Simulation summary

With LDA on r2SCAN+rVV10 geometries, we obtain for an unsupported 6-cation-layer ZrO2 (001) slab cleaved from the monoclinic P21/c phase (2×1 cell, bare, 2 Gd on Zr sites and 1 O vacancy per 54 Å² cell, dopants in the middle layers) (remark: not checked against measurements; includes the doped film's leaving its phase) a solution energy with chemical potentials set by bixbyite-type Gd2O3 and m-ZrO2 of -0.034 eV per Gd and a size of the change in the vacuum-level discontinuity caused by doping of 0.03 eV.